DFT results

With revPBE, we obtain for ordered GeZr0.5Ti0.5O3 (I4mm, No. 107) a hole effective mass mh* harmonically averaged over directions of 0.744 m₀. Calculations on C6 Ge1 Si5 (P3m1, No. 156) (uniaxial [11-20] strain of +3%) with LDA yield a hole effective mass mh* harmonically averaged over directions of 0.588 m₀, an energy difference ΔE with respect to the unstrained lattice of 12.75 meV/atom and a uniaxial stress σ (positive in tension) of 12.76 GPa. With GGA-PBEsol, we obtain for Ba1 O2 S1 Ti1 (Pm, No. 6) (uniaxial [010] strain of -1.6%) a hole effective mass mh* harmonically averaged over directions of 0.681 m₀. Calculations on ScInGa2O6 (scandium indium gallium oxide) (Cm, No. 8) with WC (remark: doubtful) yield a hole effective mass mh* harmonically averaged over directions of 0.954 m₀. With GGA-PBE, we obtain for W2MoO9 (Cmmm) (+2.25% shear strain between [100] and [010]) (remark: doubtful: the gap is so narrow that the bands may be inverted) a hole effective mass mh* harmonically averaged over directions of 1.757 m₀. With SCAN, we obtain for SrAl2ZrO6 (strontium aluminum zirconium oxide) (R32, No. 155) (remark: doubtful) a hole effective mass mh* harmonically averaged over directions of 1.940 m₀. With LDA, we obtain for cubic SrTiO3 (Pm-3m) (remark: doubtful) a hole effective mass mh* harmonically averaged over directions of 1.089 m₀. Calculations on ordered SnGe0.5Si1.5N4 (Pm, No. 6) (-3.6% uniaxial deformation along [001], cell otherwise fixed) with PBE+D3 yield a hole effective mass mh* harmonically averaged over directions of 1.495 m₀. With PW91, we obtain for Y3In2Al3N8 (yttrium indium aluminum nitride) (Cm, No. 8) ((001) plane strained biaxially by -1.6%) (remark: doubtful) a hole effective mass mh* harmonically averaged over directions of 0.665 m₀. Calculations on Hf2PbSiO8 (I-4m2) with GGA-PBE (remark: doubtful) yield a hole effective mass mh* harmonically averaged over directions of 1.519 m₀. Calculations on ordered ZnS0.4Te0.6 (R3m, No. 160) (-2.25% uniaxial deformation along [1-100], cell otherwise fixed) with GGA-PBEsol (remark: doubtful: the gap is so narrow that the bands may be inverted) yield a hole effective mass mh* harmonically averaged over directions of 0.190 m₀. With GGA-PBEsol, we obtain for Bi1 Li2 O6 Sb1 (R3, No. 146) (at the lattice parameters of Li2BiAsO6) (remark: doubtful) a hole effective mass mh* harmonically averaged over directions of 4.164 m₀. Calculations on InSc2AlN4 (P2/m) with GGA-PBE (remark: doubtful) yield a hole effective mass mh* harmonically averaged over directions of 0.463 m₀. With PBE+SOC, we obtain for SnCdSe2 (R3m) a hole effective mass mh* harmonically averaged over directions of 0.652 m₀. Calculations on Ba2PbSn3O9 (P4/mmm) with LDA (remark: doubtful) yield a hole effective mass mh* harmonically averaged over directions of 1.488 m₀. With GGA-PBEsol, we obtain for ordered Sn0.25Si0.25Ge0.5O2 (P-1, No. 2) ((001) plane strained biaxially by -0.5%) a hole effective mass mh* harmonically averaged over directions of 1.424 m₀, an energy difference ΔE with respect to the unstrained lattice of 0.595 meV/atom and an average in-plane stress (tensile positive) of -1.920 GPa. With GGA-PBE, we obtain for LaLuAl2O6 (Imm2) (remark: doubtful) a hole effective mass mh* harmonically averaged over directions of 0.996 m₀. Calculations on ordered Sc0.75In0.25N (C2/m, No. 12) ((001) plane strained biaxially by -1.5%) with GGA-PBEsol yield a hole effective mass mh* harmonically averaged over directions of 0.406 m₀, an energy difference ΔE with respect to the unstrained lattice of 7.812 meV/atom and an average in-plane stress (tensile positive) of -7.145 GPa. Calculations on Mg3ScGaO6 (magnesium scandium gallium oxide) (R3m, No. 160) with r²SCAN yield a hole effective mass mh* harmonically averaged over directions of 1.298 m₀. With LDA, we obtain for cubic BaSnO3 (Pm-3m) (remark: doubtful) a hole effective mass mh* harmonically averaged over directions of 0.994 m₀. Calculations on ordered PbZr0.5Ti0.5O3 (P4/mmm, No. 123) (at 2.5 GPa) with LAK (remark: doubtful) yield a hole effective mass mh* harmonically averaged over directions of 0.510 m₀. With GGA-PBE, we obtain for ZrSi2O6 (C222) (remark: doubtful) a hole effective mass mh* harmonically averaged over directions of 2.012 m₀. With GGA-PBEsol, we obtain for LiNbO3-type ZnSnO3 (R3c, No. 161) a hole effective mass mh* harmonically averaged over directions of 2.207 m₀. With GGA-PBE, we obtain for a 2D sheet of ordered In0.5Ga0.5S0.5Se0.5 (biaxially strained in plane by -0.5%) a hole effective mass mh* harmonically averaged over directions of 0.294 m₀, an energy difference ΔE with respect to the unstrained lattice of 0.548 meV/atom and an average in-plane stress σ2D (+ tensile, − compressive) of -0.391 N/m.